As4CaCo3Rh3 (P-6m2, No. 187) by r²SCAN -> principal component of the electric field gradient at the calcium site -1.61 ×10²¹ V/m², η_Q(Ca) 0.05, Ca quadrupolar coupling magnitude 1.59 MHz, highest nuclear quadrupole resonance frequency of calcium 0.340 MHz, principal component of the electric field gradient at the cobalt site -1.15 ×10²¹ V/m², η_Q(Co) 0.28
Al16Pt7Zr6 (Fm-3m, No. 225) by r²SCAN -> principal component of the electric field gradient at the zirconium site 4.67 ×10²¹ V/m², η_Q(Zr) 0.00, Zr quadrupolar coupling magnitude 19.9 MHz, highest nuclear quadrupole resonance frequency of zirconium 5.97 MHz
Pd4TiZn3 (I4/mmm, No. 139) by r²SCAN -> principal component of the electric field gradient at the titanium site -0.09 ×10²¹ V/m², η_Q(Ti) 0.00, Ti quadrupolar coupling magnitude 0.520 MHz, highest nuclear quadrupole resonance frequency of titanium 0.111 MHz, principal component of the electric field gradient at the palladium site -2.27 ×10²¹ V/m², η_Q(Pd) 0.83
ordered Hf0.5Zr1.5Zn (P4/mmm, No. 123) by r²SCAN -> principal component of the electric field gradient at the zinc site -1.46 ×10²¹ V/m², η_Q(Zn) 0.00, Zn quadrupolar coupling magnitude 4.32 MHz, highest nuclear quadrupole resonance frequency of zinc 1.30 MHz
Mg3Pt12Sb (P4/mmm, No. 123) by r²SCAN -> principal component of the electric field gradient at the antimony site 6.63 ×10²¹ V/m², η_Q(Sb) 0.00, Sb quadrupolar coupling magnitude 87.0 MHz, highest nuclear quadrupole resonance frequency of antimony 26.1 MHz
RbHg2TiBr8 (P-1) by r2SCAN+U+rVV10 -> principal component of the electric field gradient at the rubidium site -3.88 ×10²¹ V/m², η_Q(Rb) 0.06, Rb quadrupolar coupling magnitude 12.5 MHz, highest nuclear quadrupole resonance frequency of rubidium 6.26 MHz, principal component of the electric field gradient at the titanium site 4.78 ×10²¹ V/m², η_Q(Ti) 0.45
As3PS2Sc6 (C2/m, No. 12) by r²SCAN -> principal component of the electric field gradient at the phosphorus site -0.33 ×10²¹ V/m², η_Q(P) 0.80, principal component of the electric field gradient at the sulfur site -0.71 ×10²¹ V/m², η_Q(S) 0.45, S quadrupolar coupling magnitude 1.19 MHz, highest nuclear quadrupole resonance frequency of sulfur 0.613 MHz
Ca2(BO3)Cl (P21/c) by r²SCAN -> principal component of the electric field gradient at the boron site 2.73 ×10²¹ V/m², η_Q(B) 0.03, B quadrupolar coupling magnitude 2.68 MHz, highest nuclear quadrupole resonance frequency of boron 1.34 MHz, principal component of the electric field gradient at the chlorine site 3.03 ×10²¹ V/m², η_Q(Cl) 0.99
Ba2FeO6Pt (R-3m, No. 166) by r2SCAN+U -> principal component of the electric field gradient at the iron site 0.69 ×10²¹ V/m², η_Q(Fe) 0.00
MoO9Sc2Sr3 (C2/m, No. 12) by r²SCAN -> principal component of the electric field gradient at the molybdenum site 2.77 ×10²¹ V/m², η_Q(Mo) 0.72, Mo quadrupolar coupling magnitude 1.47 MHz, highest nuclear quadrupole resonance frequency of molybdenum 0.409 MHz
La4ZnGaO (Cmcm) by r²SCAN -> principal component of the electric field gradient at the zinc site 7.84 ×10²¹ V/m², η_Q(Zn) 0.00, Zn quadrupolar coupling magnitude 23.1 MHz, highest nuclear quadrupole resonance frequency of zinc 6.94 MHz, principal component of the electric field gradient at the gallium site 3.43 ×10²¹ V/m², η_Q(Ga) 0.01
Ti7Zn2In3 (Fmmm) by r²SCAN -> principal component of the electric field gradient at the zinc site -4.70 ×10²¹ V/m², η_Q(Zn) 0.80, Zn quadrupolar coupling magnitude 13.9 MHz, highest nuclear quadrupole resonance frequency of zinc 3.79 MHz
InSnTe3 (C2/m, No. 12) by r2SCAN+rVV10 -> principal component of the electric field gradient at the indium site 11.6 ×10²¹ V/m², η_Q(In) 0.06, In quadrupolar coupling magnitude 217 MHz, highest nuclear quadrupole resonance frequency of indium 36.2 MHz, principal component of the electric field gradient at the tin site 5.54 ×10²¹ V/m², η_Q(Sn) 0.05
Ge2LuMn2 (I4/mmm, No. 139) by r²SCAN -> principal component of the electric field gradient at the lutetium site -5.54 ×10²¹ V/m², η_Q(Lu) 0.45, Lu quadrupolar coupling magnitude 468 MHz, highest nuclear quadrupole resonance frequency of lutetium 98.1 MHz, principal component of the electric field gradient at the manganese site 0.93 ×10²¹ V/m², η_Q(Mn) 0.98
I4LiPbTl (P21/m, No. 11) by r2SCAN+rVV10 -> principal component of the electric field gradient at the lithium site -0.014 ×10²¹ V/m², η_Q(Li) 0.16, Li quadrupolar coupling magnitude 0.013 MHz, highest nuclear quadrupole resonance frequency of lithium 0.007 MHz, principal component of the electric field gradient at the thallium site -8.26 ×10²¹ V/m², η_Q(Tl) 0.97
Al2Co2FeIr2Ti (P-4m2, No. 115) by r²SCAN -> principal component of the electric field gradient at the titanium site -0.15 ×10²¹ V/m², η_Q(Ti) 0.00, Ti quadrupolar coupling magnitude 0.913 MHz, highest nuclear quadrupole resonance frequency of titanium 0.196 MHz, principal component of the electric field gradient at the iron site 0.15 ×10²¹ V/m², η_Q(Fe) 0.00
AuCLa3 (C2/m, No. 12) by r²SCAN -> principal component of the electric field gradient at the carbon site 0.08 ×10²¹ V/m², η_Q(C) 0.83
Nb14IrPd (Cmmm) by r²SCAN -> principal component of the electric field gradient at the palladium site 7.74 ×10²¹ V/m², η_Q(Pd) 0.65, Pd quadrupolar coupling magnitude 124 MHz, highest nuclear quadrupole resonance frequency of palladium 34.6 MHz
Sr2CrTaO6 (Fm-3m) by r2SCAN+U -> principal component of the electric field gradient at the strontium site -0.006 ×10²¹ V/m², η_Q(Sr) 0.00, Sr quadrupolar coupling magnitude 0.043 MHz, highest nuclear quadrupole resonance frequency of strontium 0.007 MHz, principal component of the electric field gradient at the chromium site 0.049 ×10²¹ V/m², η_Q(Cr) 0.00
WMo2Fe (Cmmm) by r²SCAN -> principal component of the electric field gradient at the tungsten site 2.21 ×10²¹ V/m², η_Q(W) 0.27, principal component of the electric field gradient at the molybdenum site 1.14 ×10²¹ V/m², η_Q(Mo) 0.91, Mo quadrupolar coupling magnitude 0.609 MHz, highest nuclear quadrupole resonance frequency of molybdenum 0.163 MHz
ScYZn6 (P4/mmm, No. 123) by r²SCAN -> principal component of the electric field gradient at the yttrium site -0.30 ×10²¹ V/m², η_Q(Y) 0.00, principal component of the electric field gradient at the scandium site 0.17 ×10²¹ V/m², η_Q(Sc) 0.00, Sc quadrupolar coupling magnitude 0.897 MHz, highest nuclear quadrupole resonance frequency of scandium 0.192 MHz
ClCuF (Pmmn, No. 59) by r2SCAN+U+rVV10 -> principal component of the electric field gradient at the copper site -19.9 ×10²¹ V/m², η_Q(Cu) 0.09, Cu quadrupolar coupling magnitude 106 MHz, highest nuclear quadrupole resonance frequency of copper 52.9 MHz, principal component of the electric field gradient at the chlorine site -14.2 ×10²¹ V/m², η_Q(Cl) 0.28
DyRh2Ge2 (I4/mmm) by r²SCAN -> principal component of the electric field gradient at the rhodium site -1.80 ×10²¹ V/m², η_Q(Rh) 0.00, principal component of the electric field gradient at the germanium site 3.64 ×10²¹ V/m², η_Q(Ge) 0.00, Ge quadrupolar coupling magnitude 17.3 MHz, highest nuclear quadrupole resonance frequency of germanium 2.88 MHz
CuIn4IrSr2 (Amm2, No. 38) by r²SCAN -> principal component of the electric field gradient at the copper site -1.41 ×10²¹ V/m², η_Q(Cu) 0.36, Cu quadrupolar coupling magnitude 7.52 MHz, highest nuclear quadrupole resonance frequency of copper 3.84 MHz
AcCu2Ni3 (P6/mmm, No. 191) by r²SCAN -> principal component of the electric field gradient at the actinium site 21.4 ×10²¹ V/m², η_Q(Ac) 0.00, principal component of the electric field gradient at the nickel site -3.75 ×10²¹ V/m², η_Q(Ni) 0.71, Ni quadrupolar coupling magnitude 14.7 MHz, highest nuclear quadrupole resonance frequency of nickel 7.93 MHz
Nb2Ni2Pt (P4/mbm) by r²SCAN -> principal component of the electric field gradient at the niobium site -4.50 ×10²¹ V/m², η_Q(Nb) 0.56, Nb quadrupolar coupling magnitude 34.8 MHz, highest nuclear quadrupole resonance frequency of niobium 5.65 MHz, principal component of the electric field gradient at the nickel site 5.02 ×10²¹ V/m², η_Q(Ni) 0.21
C14H12B2F8N2O2 (P21/c) by r2SCAN+rVV10 -> principal component of the electric field gradient at the boron site -0.068 ×10²¹ V/m², η_Q(B) 0.85, B quadrupolar coupling magnitude 0.067 MHz, highest nuclear quadrupole resonance frequency of boron 0.037 MHz, principal component of the electric field gradient at the oxygen site -18.7 ×10²¹ V/m², η_Q(O) 0.36
BaPd2Zn2 (I4/mmm, No. 139) by r²SCAN -> principal component of the electric field gradient at the barium site 0.33 ×10²¹ V/m², η_Q(Ba) 0.00, Ba quadrupolar coupling magnitude 1.86 MHz, highest nuclear quadrupole resonance frequency of barium 0.931 MHz, principal component of the electric field gradient at the palladium site -5.69 ×10²¹ V/m², η_Q(Pd) 0.00
CaRuGa2 (Pnma) by r²SCAN -> principal component of the electric field gradient at the calcium site -2.14 ×10²¹ V/m², η_Q(Ca) 0.69, Ca quadrupolar coupling magnitude 2.11 MHz, highest nuclear quadrupole resonance frequency of calcium 0.428 MHz, principal component of the electric field gradient at the ruthenium site 6.51 ×10²¹ V/m², η_Q(Ru) 0.82
AgAs4Pt3Sr2 (P-4m2, No. 115) by r²SCAN -> principal component of the electric field gradient at the strontium site -0.79 ×10²¹ V/m², η_Q(Sr) 0.29, Sr quadrupolar coupling magnitude 5.82 MHz, highest nuclear quadrupole resonance frequency of strontium 0.963 MHz, principal component of the electric field gradient at the silver site 0.20 ×10²¹ V/m², η_Q(Ag) 0.00
NiPtS4 (C2/m, No. 12) by r2SCAN+rVV10 -> principal component of the electric field gradient at the nickel site 0.95 ×10²¹ V/m², η_Q(Ni) 0.65, Ni quadrupolar coupling magnitude 3.70 MHz, highest nuclear quadrupole resonance frequency of nickel 1.98 MHz
Ag2HgCdF8 (F222) by r²SCAN -> principal component of the electric field gradient at the cadmium site -1.53 ×10²¹ V/m², η_Q(Cd) 0.70